{"compound": "ZnIn2SeS3", "space_group": "P1, triclinic", "method": "r2SCAN+rVV10", "1D u_rms(Zn) at 298 K [Å]": 0.118, "1D u_rms(In) at 298 K [Å]": 0.113, "1D u_rms(Se) at 298 K [Å]": 0.109, "1D u_rms(S) at 298 K [Å]": 0.110}
{"compound": "MnNi9Sn2", "space_group": "P4/mmm, tetragonal", "method": "r2SCAN + spin-orbit coupling", "magneto-crystalline anisotropy energy density K_MCA [MJ/m³]": -0.29, "magnetocrystalline energy [meV per magnetic atom]": -0.043}